Computed values

Formula & Space group & Case & Functional & Remark & Result & observed \\
\hline
Pt & - & (001) surface, 21.8 Å film & DFT-r2SCAN & doubtful: it includes the strain energy of another functional's geometry & specific surface energy 2.1 J/m^2 & Pt (Fm-3m): mean surface energy 2.28 J/m² (solid at melting point) \\
1T'-TaTe2 & C2/m & neutral O interstitial, 27-atom cell, Te-rich & PBE+D3(BJ) & - & defect formation energy -0.9 eV & - \\
Ca$_2$O$_4$Sn & Pbam & (010) surface, 14.5 Å film & PBE+D3(BJ) & - & ionisation energy 5.2 eV & - \\
beta′-AgMg & - & In dopant on a Mg site, 1 in 16 & DFT-PBE & - & a 3.340 Å; average of the 8 shortest interatomic distances from the doping site 2.938 Å; relative change in mean atomic volume 0.587 % & - \\
Zn2SSe & R3m & Bi substituting for S (site 2 of 2), 1 in 8 & AM05 & doubtful: the moment doesn't fit the electron count, so bands are partly filled on this k-mesh & net spin magnetization integrated over the cell 0.555 μ_B; largest atomic spin magnetic moment 0.265 μ_B & - \\
hcp Cu & - & (0001) surface, 6.2 Å film & DFT-PBE & - & specific surface energy 1.3 J/m^2 & Cu (Fm-3m): mean surface energy 1.65 J/m² \\
Sc$_2$Te$_3$ & R$\bar{3}$m & free-standing 2D crystal, 3 layers & DFT (LDA) & - & electron affinity (EA) 5.2 eV & - \\
Ti2CN & Pmmm & - & DFT-PBE & - & DOS near E$_F$ (about ±0.4 eV) 0.316 states/eV per atom & - \\
stannite Cu$_2$HgSe$_4$Sn & I$\bar{4}$2m & Mn dopant on a Cu site, 25% Mn & DFT-HSE06 & doubtful: the moment doesn't fit the electron count, so bands are partly filled on this k-mesh & calculated widest band gap in the vicinity of the Fermi level 0.227 eV; calculated highest occupied to lowest unoccupied eigenvalue gap 0.000 eV; net spin magnetization integrated over the cell 4.75 μ_B; largest atomic spin magnetic moment 4.441 μ_B & undoped Cu2HgSe4Sn (stannite, I-42m): band gap 0.17 eV (300 K, direct) \\
NbS$_7$SeW$_3$ & P3m1 & neutral missing S atom (site 5 of 7), 36-atom cell & PBE+D3(BJ) & - & mean outward displacement of first-shell atoms from the defect site -0.023 Å; largest displacement of a host atom 0.026 Å & - \\
Ge$_3$O$_8$Ti & C2/m & N dopant on an O site (site 2 of 3), 4.17% N & DFT-PBEsol & - & a 8.972 Å; cell length b 5.845 Å; lattice parameter c 4.483 Å; average of the 3 shortest interatomic distances from the doping site 1.944 Å; relative change in mean atomic volume 0.583 % & - \\
CNNb$_2$ & P$\bar{3}$m1 & under +2% of biaxial strain in the (0001) plane & DFT-PBE & - & DOS near E$_F$ (about ±0.4 eV) 0.426 states/eV per atom & - \\
ClOSm & P4/nmm & - & DFT-r2SCAN & - & largest atomic spin magnetic moment 4.929 μ_B & - \\
AsGaIn$_2$N$_2$ & Imm2 & (010) surface, 3.7 Å film & DFT-PBEsol & doubtful & DOS near E$_F$ (about ±0.2 eV) 0.057 states/eV per atom & - \\
CdSnTe$_2$ & R$\bar{3}$m & - & DFT-PBE & - & a 4.438 Å; lattice parameter c 21.42 Å; mass per unit volume 6.631 g/cm^3; mean nearest-neighbour (NN) spacing 3.099 Å; min. internuclear distance 3.074 Å & - \\
C11b NbSi$_2$ & - & Ga dopant on a Si site, 1 in 18 & DFT-PBEsol & - & a 3.258 Å; lattice parameter c 8.254 Å; average of the 10 shortest interatomic distances from the doping site 2.717 Å; relative change in mean atomic volume 0.743 % & - \\
Ba$_2$O$_6$RuTa & Fm$\bar{3}$m & Ge dopant on a Ta site, 1 in 4 & DFT-PBEsol & - & substitution energy E$_{sub}$ 5.6 eV & - \\
Ba2PtAuAs2 & Amm2 & - & PET-MAD-S 1.6 (machine-learned potential) & - & atomic volume 27 Å3/atom & - \\
BiK$_3$S$_4$ & Cmc2$_1$ & - & PBE+D3 & doubtful & average electron effective mass 0.81 m_0 & - \\
CoNiPd & P3m1 & (11$\bar{2}$0) surface, 3.9 Å film & revPBE & doubtful: it includes the strain energy of another functional's geometry & specific surface energy 1.9 J/m^2 & - \\
CuPt-ordered AlGaAs2 & R3m & (11-20) surface, 6.0 Å film & DFT-PBE & doubtful: it includes the strain energy of another functional's geometry & specific surface energy 0.7 J/m^2 & - \\
ordered Zr$_{0.5}$Ti$_{0.5}$Si & Pmc2$_1$ & - & PET-OMat-S (machine-learned potential) & - & E$_f$ -0.8 eV atom⁻¹ & - \\
rhombohedral BN & - & free-standing 2D crystal, 1 layer & DFT (LDA) & - & electron affinity (EA) 1.7 eV & BN (cubic, F-43m): electron affinity -0.3 eV \\
Si$_2$W & - & (0001)-oriented slab, about 9 Å thick, with V for the outermost W & DFT-PBE & - & magnetization M 0.2 μ_B/atom & - \\